Computed values

LiClF6 (R-3) by DD-r2SCANH => E_onset (α = 10 μm⁻¹) 6.825 eV, power reflection coefficient at 589 nm 6.183 %, n(589 nm) 1.662, extinction coefficient k at 589 nm 0.000, n(193 nm) 2.260, extinction coefficient k at 193 nm 0.000
In2F3 (C2/m) by hybrid DFT (HSE06) => E_onset (α = 10 μm⁻¹) 2.924 eV, power reflection coefficient at 589 nm 14.47 %, n(589 nm) 2.228, extinction coefficient k at 589 nm 0.000, n(193 nm) 1.012, extinction coefficient k at 193 nm 0.918
YLuCd2P2O2 (P2/m) by DFT (PBEsol) => E_onset (α = 10 μm⁻¹) 2.479 eV, power reflection coefficient at 589 nm 33.56 %, n(589 nm) 3.749, extinction coefficient k at 589 nm 0.134, n(193 nm) 1.234, extinction coefficient k at 193 nm 1.985
InSbSSe2 (P3m1) by DFT (LDA) => E_onset (α = 10 μm⁻¹) 1.502 eV, power reflection coefficient at 589 nm 43.82 %, n(589 nm) 3.953, extinction coefficient k at 589 nm 1.901, n(193 nm) 1.178, extinction coefficient k at 193 nm 1.588
S (P-1), at 1 GPa by rev-vdW-DF2 => E_onset (α = 10 μm⁻¹) 2.441 eV, power reflection coefficient at 589 nm 26.64 %, n(589 nm) 3.131, extinction coefficient k at 589 nm 0.072, n(193 nm) 2.000, extinction coefficient k at 193 nm 0.926; vs experiment: S (Fddd) at ambient pressure: refractive index = 2.038 (native sulphur)
Sb2O3 (R-3c) by hybrid DFT (HSE06) => E_onset (α = 10 μm⁻¹) 3.843 eV, power reflection coefficient at 589 nm 17.52 %, n(589 nm) 2.440, extinction coefficient k at 589 nm 0.000, n(193 nm) 2.427, extinction coefficient k at 193 nm 1.297; vs experiment: Sb2O3 (valentinite): refractive index = 2.35 (at 589 nm, orthorhombic)
NaAu3ZrSe2S2 (Cmm2), on the lattice of NaAg3ZrSe2S2 by DFT (r2SCAN) => E_onset (α = 10 μm⁻¹) 2.054 eV, power reflection coefficient at 589 nm 28.80 %, n(589 nm) 3.219, extinction coefficient k at 589 nm 0.533, n(193 nm) 2.059, extinction coefficient k at 193 nm 1.243
Pb2LaNbO6 (C2/m) by DFT (r2SCAN) => E_onset (α = 10 μm⁻¹) 3.559 eV, power reflection coefficient at 589 nm 19.57 %, n(589 nm) 2.587, extinction coefficient k at 589 nm 0.000, n(193 nm) 1.999, extinction coefficient k at 193 nm 1.645
ZnAl2S2TeSe (P1), on the lattice of ZnGa2S2TeSe by hybrid DFT (HSE06) => E_onset (α = 10 μm⁻¹) 3.997 eV, power reflection coefficient at 589 nm 17.52 %, n(589 nm) 2.440, extinction coefficient k at 589 nm 0.000, n(193 nm) 2.748, extinction coefficient k at 193 nm 1.749
ZnHfO3 (Pnma) by hybrid DFT (HSE06) => E_onset (α = 10 μm⁻¹) 5.843 eV, power reflection coefficient at 589 nm 11.89 %, n(589 nm) 2.053, extinction coefficient k at 589 nm 0.000, n(193 nm) 2.778, extinction coefficient k at 193 nm 0.298
Pb2SnZnS4 (Pm) by r2SCANh => E_onset (α = 10 μm⁻¹) 2.932 eV, power reflection coefficient at 589 nm 23.93 %, n(589 nm) 2.915, extinction coefficient k at 589 nm 0.000, n(193 nm) 1.855, extinction coefficient k at 193 nm 2.157
CuAlS2 (R3m) by hybrid DFT (HSE06) => E_onset (α = 10 μm⁻¹) 3.985 eV, power reflection coefficient at 589 nm 20.07 %, n(589 nm) 2.623, extinction coefficient k at 589 nm 0.000, n(193 nm) 2.969, extinction coefficient k at 193 nm 1.485; vs experiment: CuAlS2 (chalcopyrite, I-42d): refractive index = 2.4